Relaxed structures from a DFT study of Mo on In's site next to a vacancy of In in In2O3 (Ia-3)

They can include metastable forms and reference structures, such as a clean host or a free molecule. Learned potentials proposed many of the starting structures, and made any amorphous part.

A periodic cell (In62MoO96), relaxed in HSE06:
159
Lattice="0 -10.157 -10.157 0 -10.157 10.157 -10.157 0 10.157" pbc="T T T"
In -2.16 -10.124 -7.67
In -0.029 -7.612 -7.264
O -0.943 -11.563 -6.346
O -1.432 -8.814 -5.948
In -2.512 -12.338 -5.097
In -0.001 -10.149 -5.058
O -1.419 -13.89 -4.097
O -3.744 -8.802 -4.084
O -4.101 -11.578 -3.743
O -0.961 -6.473 -3.722
O -1.344 -11.129 -3.61
In -2.182 -15.234 -2.539
In -2.888 -10.158 -2.538
In -2.188 -5.063 -2.53
In -0.072 -17.802 -2.234
In -5.023 -12.726 -2.219
O -6.386 -10.922 -1.655
O -3.721 -14.264 -1.42
O -1.359 -9.176 -1.412
O -0.95 -13.804 -1.33
O -4.113 -8.731 -1.335
O -0.951 -3.623 -1.327
O -1.422 -16.521 -0.974
O -3.694 -11.501 -0.974
O -1.426 -6.421 -0.981
In -0.007 -15.266 0.01
In -5.075 -15.23 0.008
In -2.532 -13.047 0.003
In 0 -10.154 -0.006
In -5.04 -10.127 0.028
In -2.527 -7.95 0.011
In -5.07 -5.065 0.003
In -0.019 -5.103 0.013
In -2.549 -2.856 0.028
In -7.661 -12.387 0.125
O -6.526 -8.815 0.945
O -3.67 -16.58 0.952
O -1.434 -11.499 0.968
O -3.667 -6.434 0.966
O -1.589 -1.467 1.163
O -4.101 -13.814 1.342
O -5.984 -11.56 1.267
O -4.132 -3.68 1.349
O -1.338 -14.267 1.431
O -3.729 -9.169 1.437
O -0.976 -8.747 1.351
O -6.406 -6.044 1.43
O -1.347 -4.185 1.41
O -1.162 -18.701 1.479
O -8.702 -11.316 1.574
In -0.002 -12.7 2.186
In -5.08 -7.612 2.205
In -0.05 -2.497 2.185
In -2.886 -15.265 2.524
In -7.313 -10.166 2.548
In -2.189 -10.162 2.542
In -2.884 -5.08 2.536
In -5.071 -12.695 2.871
In -0.013 -7.615 2.882
In -5.051 -2.53 2.871
O -3.721 -11.132 3.646
O -4.121 -16.673 3.735
O -1.354 -16.17 3.689
O -6.427 -14.277 3.65
O -9.202 -13.833 3.73
O -0.952 -11.578 3.746
O -8.819 -9.154 3.679
O -6.06 -8.746 3.713
O -4.113 -6.498 3.736
O -1.354 -6.067 3.659
O -6.412 -4.105 3.659
O -3.727 -0.962 3.656
O -3.659 -13.9 4.098
O -6.471 -11.518 4.096
O -1.422 -8.816 4.12
O -8.745 -6.391 4.11
O -3.649 -3.733 4.113
In -5.056 -0.023 5.041
In -2.54 -17.425 5.085
In -5.08 -15.248 5.06
In -0.004 -15.213 5.075
In -7.629 -13.05 5.058
In -2.54 -12.362 5.071
In -5.078 -10.156 5.07
In -0.019 -10.137 5.079
In -7.626 -7.951 5.076
In -2.552 -7.272 5.083
In -5.071 -5.08 5.075
In -0.013 -5.066 5.063
In -7.585 -2.876 5.069
O -3.676 -8.811 6.027
O -6.486 -16.676 6.072
O -1.42 -13.885 6.058
O -8.722 -11.515 6.058
O -6.513 -6.405 6.052
O -6.051 -13.857 6.414
O -4.085 -11.58 6.406
O -9.178 -8.735 6.437
O -0.96 -6.501 6.386
O -6.044 -3.655 6.424
O -6.558 -19.543 6.522
O -3.728 -16.195 6.499
O -8.812 -14.294 6.518
O -1.285 -11.152 6.502
O -6.427 -9.181 6.485
O -3.736 -6.043 6.504
O -8.807 -4.007 6.485
In -5.046 -17.743 7.299
In -10.152 -12.694 7.28
In -0.022 -12.695 7.306
In -5.089 -7.611 7.278
In -7.284 -15.268 7.615
In -7.957 -10.156 7.616
In -2.875 -10.137 7.624
In -7.282 -5.038 7.627
In -5.074 -12.702 7.945
In -10.154 -7.613 7.956
O -1.425 -9.031 8.583
O -8.779 -1.506 8.561
O -8.807 -16.368 8.733
O -3.726 -14.261 8.741
O -6.432 -11.148 8.724
O -8.818 -6.028 8.716
O -8.314 -19.173 8.832
O -6.037 -16.65 8.819
O -9.187 -11.57 8.819
O -4.172 -8.734 8.812
O -6.066 -6.441 8.806
O -6.517 -13.914 9.17
O -3.676 -11.502 9.152
O -8.743 -8.804 9.184
O -6.472 -3.619 9.187
In -7.622 -12.363 10.147
In -5.089 -10.163 10.148
In -2.5 -7.998 10.144
In -7.582 -17.415 10.182
In -7.621 -7.266 10.154
O -8.738 -13.912 11.12
O -6.542 -8.817 11.138
O -8.752 -3.821 11.109
O -9.147 -16.671 11.49
O -6.069 -11.593 11.496
O -9.188 -6.542 11.499
O -8.828 -11.137 11.577
O -3.811 -9.213 11.571
O -6.427 -6.048 11.575
In -5.073 -7.637 12.332
In -7.955 -15.231 12.702
In -7.284 -10.164 12.682
In -7.981 -5.089 12.692
O -8.829 -9.199 13.823
O -9.168 -13.773 13.904
O -6.065 -8.746 13.922
O -6.509 -11.506 14.257
O -8.742 -6.436 14.274
In -7.639 -7.981 15.21
O -8.582 -11.294 16.284
O -9.117 -8.821 16.645
Mo -7.885 -10.232 17.806
